At the HSE level, host O atom near the interface of a-HfO2 on a-In3GaZn2O8 (0.5 Å into the amorphous In3GaZn2O8 from interface 1, total charge +1, reaction: O-H → H on another O, sought towards the channel's middle) (remark: one path at one site in one model; the reactants have a lower arrangement; not checked against measurements) shows a forward barrier of 0.19 eV and a reaction energy (final less initial state) of -0.49 eV.